DFT results

We ran r2SCAN+rVV10 on a freestanding (111)-oriented cubic Fm-3m HfO<sub>2</sub> thin film with a thickness of 4 cation layers (bare surfaces, constrained to its original symmetry) (remark: not checked against measurements; keeps its phase only while its symmetry is held; the k-mesh can miss a band edge) and found that its ionisation energy (mean of both faces) is 7.24 eV, its mean of the top- and bottom-surface EAs is 2.66 eV and its theoretical band-gap energy (counting any surface states) is 4.57 eV.
When a t-Hf<sub>0.5</sub>Zr<sub>0.5</sub>O<sub>2</sub> (101) slab in vacuum (P42/nmc, 5 cation layers) (alternating Hf/Zr planes, coverage of 4 O_ads (peroxo) per 45 Å² per side, indexed to a 3.6 × 3.6 × 5.2 Å cell) is calculated with r2SCAN+rVV10 (remark: not checked against measurements; it may have no barrier to the lower form; only metastable; the k-mesh can miss a band edge), the IE (higher-E<sub>vac</sub> face) is 7.67 eV, the depth of the valence band maximum below the lower of the two surface vacuum levels is 7.21 eV, the depth of the conduction band minimum below the higher of the two surface vacuum levels is 4.65 eV, the electron affinity of the surface with the lower vacuum level is 4.18 eV and the theoretical band-gap energy (counting any surface states) is 3.02 eV.
We ran one-shot HSE06 on r2SCAN+rVV10 orbitals and geometries on a free-standing (101) film of 8 cation layers cut from polar orthorhombic (Pca21) ZrO2 (polar axis c, 1×2 cell, with 3 × (F⁻ added on the positive face and O replaced by F on the negative face) per 74 Å² cell) (remark: this method missed its lab check; the k-mesh can miss a band edge) and found that its IP (bulk VBM, P⁺ surface) is 8.51 eV and its bulk-referenced ionization potential of the negatively polarized surface is 7.32 eV.